DFT results

| formula | symmetry | measured | theory | result |
|---|---|---|---|---|
| strontium tungsten oxide (SrWO4) | P2_1/c, No. 14 | SrWO4 (scheelite, I41/a): density = 6.35 g/cm³ (calculated from X-ray cell) | r2SCAN meta-GGA | ρ_calc 5.92 g/cm^3; decomposition energy (negative if stable) 65 meV per atom; energy of cohesion 6.35 eV/atom |
| Al4MgSrC4 | P2/m, No. 10 | - | r2SCAN meta-GGA | ρ_calc 3.44 g/cm^3; decomposition energy (negative if stable) 48 meV per atom; energy of cohesion 4.99 eV/atom |
| TaTe5 | Cmcm, No. 63 | - | rev-vdW-DF2 | ρ_calc 7.37 g/cm^3; decomposition energy (negative if stable) 62 meV per atom; density of states at the Fermi level 0.51 per eV per atom |
| AlBiSe2 | R-3m, No. 166 | - | r2SCAN meta-GGA | ρ_calc 6.51 g/cm^3; decomposition energy (negative if stable) 94 meV per atom; energy of cohesion 3.40 eV/atom; density of states at the Fermi level 0.13 per eV per atom |
| AlZnSc2 | Fm-3m, No. 225 | - | r²SCAN+rVV10 | ρ_calc 4.03 g/cm^3; decomposition energy (negative if stable) 1 meV per atom; energy of cohesion 3.91 eV/atom; density of states at the Fermi level 0.59 per eV per atom |
| Mn2CoGeTe2 | P6_3/mmc, No. 194 | - | r2SCAN meta-GGA | ρ_calc 6.50 g/cm^3; energy of cohesion 3.59 eV/atom; density of states at the Fermi level 0.602 per eV per atom |
| copper monoxide (CuO) | C2/c, No. 15 | CuO (tenorite, C2/c): density = 6.51 g/cm³ (X-ray density) | r²SCAN+U | ρ_calc 6.56 g/cm^3; decomposition energy (negative if stable) 33 meV per atom |
| quicksilver (Hg) | P6/mmm, No. 191 | Hg (solid, R-3m): density = 14.19 g/cm³ (solid, below melting point), cohesive energy = 68 kJ/mol | r²SCAN+rVV10 | ρ_calc 13.28 g/cm^3; energy of cohesion 0.75 eV/atom; density of states at the Fermi level 0.275 per eV per atom |
| Au2GaSb | P-6m2 | - | r2SCAN meta-GGA | ρ_calc 11.34 g/cm^3; decomposition energy (negative if stable) 63 meV per atom; energy of cohesion 3.13 eV/atom; density of states at the Fermi level 0.33 per eV per atom |
| Hf15SrO31 | P1, No. 1 | - | r2SCAN meta-GGA | ρ_calc 9.59 g/cm^3; decomposition energy (negative if stable) 69 meV per atom; energy of cohesion 7.66 eV/atom |
| TaScSrBaO6 | I-4, No. 82 | - | r2SCAN meta-GGA | ρ_calc 6.69 g/cm^3; decomposition energy (negative if stable) 12 meV per atom; energy of cohesion 6.78 eV/atom |
| RuKO3 | Pm-3m, No. 221 | - | r2SCAN meta-GGA | ρ_calc 5.35 g/cm^3; decomposition energy (negative if stable) 69 meV per atom; energy of cohesion 4.50 eV/atom |
| Ti2CSe | P6_3/mmc, No. 194 | - | r2SCAN meta-GGA | ρ_calc 5.78 g/cm^3; decomposition energy (negative if stable) -72 meV per atom; energy of cohesion 6.09 eV/atom; density of states at the Fermi level 0.28 per eV per atom |
| alpha-diboron trioxide | - | density = 2.56 g/cm³ (B2O3-I (hexagonal)), cohesive energy = 6.4718 eV per atom (hexagonal, 0 K) | r2SCAN meta-GGA | ρ_calc 2.53 g/cm^3; decomposition energy (negative if stable) -1284 meV per atom; energy of cohesion 6.72 eV/atom |
| Bi2Mg | Cmcm, No. 63 | - | r²SCAN+rVV10 | ρ_calc 8.47 g/cm^3; decomposition energy (negative if stable) 132 meV per atom; energy of cohesion 2.33 eV/atom; density of states at the Fermi level 0.33 per eV per atom |
| Fe5B2Bi | I4/mcm, No. 140 | - | r2SCAN meta-GGA | ρ_calc 8.53 g/cm^3; decomposition energy (negative if stable) 277 meV per atom; energy of cohesion 4.65 eV/atom; density of states at the Fermi level 0.50 per eV per atom |